First-principles data

* RbNa2AgO2 [I4/mmm], on the lattice of CsNa2AgO2: DFT (PBEsol) modulus of rigidity (Hill average) 8.44 GPa, polycrystalline Young's modulus (Hill) 23.22 GPa, elastic stiffness constant C$_{11}$ 56.45 GPa, elastic stiffness constant C$_{12}$ 21.47 GPa, elastic stiffness constant C$_{13}$ 24.86 GPa
* ordered Mg$_{0.125}$Cd$_{0.5}$Zn$_{0.375}$S [No. 156]: MACE-MPA-0 (machine-learned potential) modulus of rigidity (Hill average) 19.39 GPa, polycrystalline Young's modulus (Hill) 52.17 GPa, elastic stiffness constant C$_{11}$ 82.43 GPa, elastic stiffness constant C$_{12}$ 44.06 GPa, elastic stiffness constant C$_{13}$ 37.13 GPa, elastic stiffness constant C$_{33}$ 104.9 GPa
* MoGa$_{12}$ [No. 204]: PET-OMat-S (machine-learned potential) modulus of rigidity (Hill average) 9.10 GPa, polycrystalline Young's modulus (Hill) 20.62 GPa, elastic stiffness constant C$_{11}$ 30.11 GPa, elastic stiffness constant C$_{12}$ -1.02 GPa, elastic stiffness constant C$_{44}$ 6.26 GPa, Poisson's ratio (Voigt–Reuss–Hill average) 0.133
* Hg$_{5}$ZnSe$_{5}$Te [No. 143]: PET-OMat-S (machine-learned potential) modulus of rigidity (Hill average) 14.33 GPa, polycrystalline Young's modulus (Hill) 38.54 GPa, elastic stiffness constant C$_{11}$ 60.51 GPa, elastic stiffness constant C$_{12}$ 35.35 GPa, elastic stiffness constant C$_{13}$ 26.59 GPa, elastic stiffness constant C$_{33}$ 75.22 GPa
* TiRu$_{3}$ [No. 139]: hybrid DFT (HSE06) modulus of rigidity (Hill average) 115.7 GPa, polycrystalline Young's modulus (Hill) 305.4 GPa, elastic stiffness constant C$_{11}$ 365.8 GPa, elastic stiffness constant C$_{12}$ 275.6 GPa, elastic stiffness constant C$_{13}$ 211.5 GPa, elastic stiffness constant C$_{33}$ 418.2 GPa
* Ti$_{3}$Ni$_{2}$Si$_{3}$Ge [No. 8]: PET-OMat-S (machine-learned potential) modulus of rigidity (Hill average) 67.82 GPa, polycrystalline Young's modulus (Hill) 176.7 GPa, Poisson's ratio (Voigt–Reuss–Hill average) 0.303, longitudinal sound velocity v$_{l}$ (polycrystalline) 6.600 km/s, v$_{t}$ (polycrystal) 3.510 km/s, elastic Debye temperature θ$_{D}$ 484.4 K
* Ti$_{3}$Cu$_{4}$SiGe [No. 174]: PET-OMAD-S (machine-learned potential) modulus of rigidity (Hill average) 72.16 GPa, polycrystalline Young's modulus (Hill) 185.5 GPa, elastic stiffness constant C$_{11}$ 231.2 GPa, elastic stiffness constant C$_{12}$ 80.76 GPa, elastic stiffness constant C$_{13}$ 117.5 GPa, elastic stiffness constant C$_{33}$ 200.8 GPa
* Ag$_{2}$CdGeS$_{2}$Se$_{2}$ [No. 42]: SevenNet-0 (machine-learned potential) modulus of rigidity (Hill average) 10.35 GPa, polycrystalline Young's modulus (Hill) 28.90 GPa, Poisson's ratio (Voigt–Reuss–Hill average) 0.396, longitudinal sound velocity v$_{l}$ (polycrystalline) 3.447 km/s, v$_{t}$ (polycrystal) 1.431 km/s, elastic Debye temperature θ$_{D}$ 163.6 K
* CoFePdNi [No. 10]: SevenNet-0 (machine-learned potential) modulus of rigidity (Hill average) 50.21 GPa, polycrystalline Young's modulus (Hill) 134.1 GPa, Poisson's ratio (Voigt–Reuss–Hill average) 0.335, longitudinal sound velocity v$_{l}$ (polycrystalline) 4.614 km/s, v$_{t}$ (polycrystal) 2.298 km/s, elastic Debye temperature θ$_{D}$ 333.3 K
* Mn$_{2}$Fe$_{4}$PdNi$_{5}$ [No. 25]: PET-OMat-S (machine-learned potential) modulus of rigidity (Hill average) 61.99 GPa, polycrystalline Young's modulus (Hill) 163.2 GPa, Poisson's ratio (Voigt–Reuss–Hill average) 0.316, longitudinal sound velocity v$_{l}$ (polycrystalline) 5.220 km/s, v$_{t}$ (polycrystal) 2.708 km/s, elastic Debye temperature θ$_{D}$ 394.1 K
* Zr6AlSnC2 [Fm-3m]: MACE-MPA-0 (machine-learned potential) modulus of rigidity (Hill average) 65.34 GPa, polycrystalline Young's modulus (Hill) 167.9 GPa, elastic stiffness constant C$_{11}$ 213.0 GPa, elastic stiffness constant C$_{12}$ 88.48 GPa, elastic stiffness constant C$_{44}$ 67.49 GPa, Poisson's ratio (Voigt–Reuss–Hill average) 0.285
* RbLiGeF$_{6}$ [No. 149]: PET-MAD-S 1.6 (machine-learned potential) modulus of rigidity (Hill average) 15.17 GPa, polycrystalline Young's modulus (Hill) 39.18 GPa, elastic stiffness constant C$_{11}$ 53.35 GPa, elastic stiffness constant C$_{12}$ 20.60 GPa, elastic stiffness constant C$_{13}$ 19.46 GPa, elastic stiffness constant C$_{33}$ 55.74 GPa
* Cr3FeCo4 [I4/mmm]: MEAM (force field) modulus of rigidity (Hill average) 49.31 GPa, polycrystalline Young's modulus (Hill) 136.8 GPa, Poisson's ratio (Voigt–Reuss–Hill average) 0.387, longitudinal sound velocity v$_{l}$ (polycrystalline) 5.716 km/s, v$_{t}$ (polycrystal) 2.453 km/s, elastic Debye temperature θ$_{D}$ 367.4 K
* Rb$_{2}$N$_{2}$F [No. 12]: PET-MAD-S 1.6 (machine-learned potential) modulus of rigidity (Hill average) 10.59 GPa, polycrystalline Young's modulus (Hill) 27.52 GPa, Poisson's ratio (Voigt–Reuss–Hill average) 0.300, longitudinal sound velocity v$_{l}$ (polycrystalline) 3.313 km/s, v$_{t}$ (polycrystal) 1.772 km/s, elastic Debye temperature θ$_{D}$ 212.0 K
* Na$_{6}$CdSn$_{2}$ [No. 12]: MACE-MPA-0 (machine-learned potential) modulus of rigidity (Hill average) 6.57 GPa, polycrystalline Young's modulus (Hill) 17.44 GPa, Poisson's ratio (Voigt–Reuss–Hill average) 0.328, longitudinal sound velocity v$_{l}$ (polycrystalline) 2.906 km/s, v$_{t}$ (polycrystal) 1.470 km/s, elastic Debye temperature θ$_{D}$ 158.6 K
* Cu2ZnSiSe2Te2 [C2]: PET-OMAD-S+D3(BJ) (machine-learned potential) modulus of rigidity (Hill average) 26.27 GPa, polycrystalline Young's modulus (Hill) 70.05 GPa, Poisson's ratio (Voigt–Reuss–Hill average) 0.333, longitudinal sound velocity v$_{l}$ (polycrystalline) 4.237 km/s, v$_{t}$ (polycrystal) 2.119 km/s, elastic Debye temperature θ$_{D}$ 250.7 K
* ordered Mg$_{0.25}$Zn$_{0.75}$Se$_{0.25}$Te$_{0.75}$ [No. 38]: PET-OMat-S (machine-learned potential) modulus of rigidity (Hill average) 18.33 GPa, polycrystalline Young's modulus (Hill) 47.98 GPa, Poisson's ratio (Voigt–Reuss–Hill average) 0.309, longitudinal sound velocity v$_{l}$ (polycrystalline) 3.701 km/s, v$_{t}$ (polycrystal) 1.947 km/s, elastic Debye temperature θ$_{D}$ 210.3 K
* Ga7NP6 [I-4m2]: PET-MAD-S 1.6+D3(BJ) (machine-learned potential) modulus of rigidity (Hill average) 56.39 GPa, polycrystalline Young's modulus (Hill) 140.7 GPa, elastic stiffness constant C$_{11}$ 180.6 GPa, elastic stiffness constant C$_{12}$ 32.77 GPa, elastic stiffness constant C$_{13}$ 67.12 GPa, elastic stiffness constant C$_{33}$ 139.3 GPa
* Ti$_{5}$N$_{4}$ [No. 87]: MACE-MPA-0 (machine-learned potential) modulus of rigidity (Hill average) 145.8 GPa, polycrystalline Young's modulus (Hill) 356.6 GPa, elastic stiffness constant C$_{11}$ 398.0 GPa, elastic stiffness constant C$_{12}$ 110.6 GPa, elastic stiffness constant C$_{13}$ 115.9 GPa, elastic stiffness constant C$_{33}$ 456.6 GPa [lab value: TiN0.8 (alloy, Fm-3m): Young's modulus 408 GPa (film, 298 K, approximate composition, 5 um magnetron-sputtered coating on steel, nanoindentation)]
* SrLa2Se2F4 [I4/mmm], on the lattice of SrLa2S2F4: DFT (r2SCAN) modulus of rigidity (Hill average) 51.33 GPa, polycrystalline Young's modulus (Hill) 132.9 GPa, elastic stiffness constant C$_{11}$ 177.2 GPa, elastic stiffness constant C$_{12}$ 73.38 GPa, elastic stiffness constant C$_{13}$ 80.73 GPa
* RbMg3CdP3 [Pmm2]: PET-OMat-S (machine-learned potential) modulus of rigidity (Hill average) 15.96 GPa, polycrystalline Young's modulus (Hill) 40.53 GPa, Poisson's ratio (Voigt–Reuss–Hill average) 0.270, longitudinal sound velocity v$_{l}$ (polycrystalline) 4.087 km/s, v$_{t}$ (polycrystal) 2.295 km/s, elastic Debye temperature θ$_{D}$ 260.3 K
* ZrScZn$_{4}$ [No. 186], same cell size and shape as ScAgZn$_{4}$: PET-OMAD-S (machine-learned potential) modulus of rigidity (Hill average) 54.12 GPa, polycrystalline Young's modulus (Hill) 140.0 GPa, elastic stiffness constant C$_{11}$ 201.1 GPa, elastic stiffness constant C$_{12}$ 80.77 GPa, elastic stiffness constant C$_{13}$ 77.16 GPa, elastic stiffness constant C$_{33}$ 154.7 GPa
* InScN2 [P-3m1]: PET-OMat-S (machine-learned potential) modulus of rigidity (Hill average) 59.68 GPa, polycrystalline Young's modulus (Hill) 156.9 GPa, elastic stiffness constant C$_{11}$ 210.5 GPa, elastic stiffness constant C$_{12}$ 136.0 GPa, elastic stiffness constant C$_{13}$ 93.74 GPa, elastic stiffness constant C$_{33}$ 205.1 GPa
* Cd2MgSSe2 [P-3m1]: PET-MAD-S 1.6 (machine-learned potential) modulus of rigidity (Hill average) 35.93 GPa, polycrystalline Young's modulus (Hill) 91.93 GPa, elastic stiffness constant C$_{11}$ 118.0 GPa, elastic stiffness constant C$_{12}$ 43.95 GPa, elastic stiffness constant C$_{13}$ 45.76 GPa, elastic stiffness constant C$_{33}$ 118.2 GPa
* KVS$_{2}$O$_{8}$ [No. 12]: PET-OMat-S (machine-learned potential) modulus of rigidity (Hill average) 20.03 GPa, polycrystalline Young's modulus (Hill) 49.94 GPa, Poisson's ratio (Voigt–Reuss–Hill average) 0.247, longitudinal sound velocity v$_{l}$ (polycrystalline) 4.737 km/s, v$_{t}$ (polycrystal) 2.747 km/s, elastic Debye temperature θ$_{D}$ 370.4 K
* PbGe$_{2}$S$_{3}$ [No. 11]: PET-OMat-S (machine-learned potential) (remark: doubtful: it relaxed to a cell whose proportions differ from the given one's by over 8%) modulus of rigidity (Hill average) 4.72 GPa, polycrystalline Young's modulus (Hill) 12.40 GPa, Poisson's ratio (Voigt–Reuss–Hill average) 0.315, longitudinal sound velocity v$_{l}$ (polycrystalline) 1.886 km/s, v$_{t}$ (polycrystal) 0.980 km/s, elastic Debye temperature θ$_{D}$ 111.3 K
* ZnIn4P4Se [R3m]: SevenNet-0 (machine-learned potential) modulus of rigidity (Hill average) 27.03 GPa, polycrystalline Young's modulus (Hill) 69.60 GPa, elastic stiffness constant C$_{11}$ 94.40 GPa, elastic stiffness constant C$_{12}$ 37.20 GPa, elastic stiffness constant C$_{13}$ 33.49 GPa, elastic stiffness constant C$_{33}$ 93.86 GPa
* PbMg$_{2}$ZnSe$_{4}$ [No. 6]: SevenNet-l3i5 (machine-learned potential) modulus of rigidity (Hill average) 7.35 GPa, polycrystalline Young's modulus (Hill) 20.76 GPa, Poisson's ratio (Voigt–Reuss–Hill average) 0.412, longitudinal sound velocity v$_{l}$ (polycrystalline) 3.277 km/s, v$_{t}$ (polycrystal) 1.269 km/s, elastic Debye temperature θ$_{D}$ 139.5 K
* ordered CdSe$_{0.5}$Te$_{0.5}$ [No. 156]: DFT (PBEsol) modulus of rigidity (Hill average) 14.07 GPa, polycrystalline Young's modulus (Hill) 38.30 GPa, ΔE relative to Pmn21 9.55 meV/atom, Poisson's ratio (Voigt–Reuss–Hill average) 0.361, longitudinal sound velocity v$_{l}$ (polycrystalline) 3.356 km/s
* Yb$_{3}$Ag$_{2}$HgGe$_{3}$ [No. 44]: SevenNet-l3i5 (machine-learned potential) modulus of rigidity (Hill average) 24.61 GPa, polycrystalline Young's modulus (Hill) 64.57 GPa, maximum phonon frequency at Γ (simulation cell) 162.5 cm^-1, relative energy E$_{rel}$ (reference: Amm2 ordering) -2.546 meV/atom, Poisson's ratio (Voigt–Reuss–Hill average) 0.312, longitudinal sound velocity v$_{l}$ (polycrystalline) 3.049 km/s
* Cu$_{2}$CdSiTe$_{4}$ [No. 39]: PET-MAD-S 1.6 (machine-learned potential) modulus of rigidity (Hill average) 17.45 GPa, polycrystalline Young's modulus (Hill) 46.80 GPa, Poisson's ratio (Voigt–Reuss–Hill average) 0.341, longitudinal sound velocity v$_{l}$ (polycrystalline) 3.564 km/s, v$_{t}$ (polycrystal) 1.750 km/s, elastic Debye temperature θ$_{D}$ 191.9 K
* CoCu [No. 166]: MEAM (force field) modulus of rigidity (Hill average) 67.06 GPa, polycrystalline Young's modulus (Hill) 180.7 GPa, ΔE relative to Amm2 19.94 meV/atom, Poisson's ratio (Voigt–Reuss–Hill average) 0.347, longitudinal sound velocity v$_{l}$ (polycrystalline) 5.720 km/s, v$_{t}$ (polycrystal) 2.767 km/s